1. BaSrZnGa (F-43m, cubic): DFT (r2SCAN) ε′(633 nm) -7.2, ε_2 at 633 nm 17
2. La7MnCl12 (R-3, rhombohedral): r2SCAN+rVV10 effective mass of electrons 1.90 m0
3. Ba3Zn3In8 (Immm, orthorhombic): DFT (r2SCAN) ε′(633 nm) -10, ε_2 at 633 nm 27
4. LaCu2GaAl (I-4m2, tetragonal): DFT (r2SCAN) ε′(633 nm) -4.0, ε_2 at 633 nm 17
5. CaCoO3 (P-1): r2SCAN+U elastic modulus c11 326 GPa, elastic modulus c12 49.7 GPa, elastic modulus c13 60.9 GPa, elastic modulus c22 151 GPa, elastic modulus c23 41.1 GPa, elastic modulus c33 117 GPa
6. Fr3Ca2I2Cl5 (I4/mmm, tetragonal): r2SCAN+rVV10 hole effective mass in the ab plane 1.4 m0
7. MgHfCuAu (F-43m, cubic): DFT (r2SCAN) V/N 17.1 Å³/atom
8. La5Au3 (C2/m, monoclinic): DFT (r2SCAN) La 5d electron count per atom (filled states) 2.3, E_F-referenced center of mass of the occupied La 5d partial DOS -1.61 eV, La 4f electron count per atom (filled states) 0.1, E_F-referenced center of mass of the occupied La 4f partial DOS -1.63 eV, Au 5d electron count per atom (filled states) 9.5, E_F-referenced center of mass of the occupied Au 5d partial DOS -4.98 eV
9. SrGeSe3 (P21/c, monoclinic): r2SCAN+SOC VB spin splitting 0.00 meV, valence-band spin-splitting strength α_v 0.00 eV Å, CB spin splitting 0.00 meV, conduction-band spin-splitting coefficient α 0.00 eV Å
10. TlRu(PO4)2 (R-3, rhombohedral): DFT (r2SCAN) magnetic moment per atom 0.00 Bohr magnetons per atom
11. BiAlS2 (C2/c, monoclinic): DFT (r2SCAN) (remark: metallic, and in good metals electrons carry most of the heat) K/μ 2.86, longitudinal elastic wave velocity (v_l) 4.47 km/s, shear wave velocity 2.18 km/s, mean sound speed 2.45 km/s, T_Debye 260 K, κ_min 0.63 W m⁻¹ K⁻¹
12. Mg3Pt3Al (Cmmm): DFT (r2SCAN) Fermi-level density of states g(E_F) in the presence of SOC 0.32 per eV per atom, cohesive energy per atom with spin-orbit coupling (SOC) 4.27 eV atom⁻¹